{"compound": "the reaction Ru(C6H6)(chd)* → Ru(C6H6)* + chd* on Ru(0001) precovered with 5.0 O per nm²", "system": "1.59 nm² cell, chd: 1,3-cyclohexadiene", "method": "rev-vdW-DF2", "remark": "this method missed its lab check on clean surfaces' barriers; the path may rise further; only an estimate, as no saddle converged", "activation barrier from the adsorbed reactant [eV]": 1.15}
{"compound": "gaseous SnOCl2", "system": "name: dichlorooxotin", "method": "r²SCAN-D4//ωB97X-D3(BJ)", "remark": "not checked against measurements", "vertical ionization energy [eV]": 10.26, "adiabatic ionization energy [eV]": 9.84, "vertical electron affinity [eV]": 1.67, "adiabatic electron affinity [eV]": 3.13, "anion vertical detachment energy [eV]": 3.99}
{"compound": "the reaction Ta(NH)Cl4* → TaCl4* + NH* on N-terminated ε-TaN(10-11)", "method": "RPBE//rev-vdW-DF2", "remark": "this method puts whole depositions too far uphill; a bond is so stretched that an adsorbate may be little more than its pieces", "reaction energy (each species adsorbed separately) [eV]": -0.59}
{"compound": "reaction MoCp2Cl2* + Si* → MoCp2Cl* + SiCl* on Mo(110)", "method": "RPBE//rev-vdW-DF2", "remark": "the barrier may be too low, as DFT didn't follow the whole path; the barrier may be far too high, as the path may not begin at the reactant's lowest pose", "activation barrier from the separately adsorbed reactants [eV]": 0.73}
{"compound": "Pca2_1 ZrO2 (111) slab in vacuum (2 cation layers)", "system": "polar axis along c, 4 H2O adsorbed on each surface per 46 Å² cell", "method": "r²SCAN on r²SCAN+rVV10 geometries", "remark": "the same calculation in r2SCAN+rVV10 missed its lab check; includes the effect of the field from its faces' net charge", "energy change from the bare film (per H2O taken up, negative if favorable) [eV]": -1.096}
{"compound": "oxygen at the coincidence-site-lattice interface between copper (111) and tantalum-terminated rock-salt TaN(111)", "system": "interfacial solute density of one atom per 0.72 nm², 13:9 surface cells in coincidence at 13.9°, TaN side strained by -2.3% and -2.3%", "method": "RPBE", "remark": "the same calculation in r2SCAN missed its lab check; an idealized interface, with no sites tried inside the TaN; the partner has distorted; the conductor would break within itself first", "Rice-Wang change in the work of separation per solute atom (negative if embrittling) (solute on the TaN fracture surface) [eV]": -2.53}
{"compound": "α-cristobalite SiO2(101) surface with 4.9 single silanol groups per nm²", "system": "O atom (in C2H7HfO3Zn; bonded to H and Hf; accepting an H bond from O) of the adsorbed product of the step Hf-O-H* + ZnEt2 → Hf-O-ZnEt* + C2H6 (earlier: HfCl4 binds at O-H and loses Cl as HCl, then H2O replaces the grafted group's Cl with OH, releasing HCl (three times)), adsorbed at an areal density of 0.61/nm²", "method": "r²SCAN ΔSCF on r²SCAN+rVV10 geometries", "remark": "its lab check passed, but had no case like this; the product may have lower forms", "core-level O 1s binding energy (from the vacuum level of the adsorbate-free surface, calibrated to one measured line) [eV]": 537.73, "core-level O 1s binding-energy shift (relative to the substrate's own line) [eV]": -0.24, "initial-state part of the O 1s shift (relative to the substrate's own line) [eV]": -0.21, "final-state (screening) part of the O 1s shift (relative to the substrate's own line) [eV]": -0.03}
{"compound": "electron-impact dissociative attachment of SeS2 gas forming SeS and S⁻", "method": "ωB97M-V//ωB97X-D3(BJ)", "remark": "not checked against measurements; spin-contaminated", "thermochemical threshold energy at 0 K [eV]": 0.16}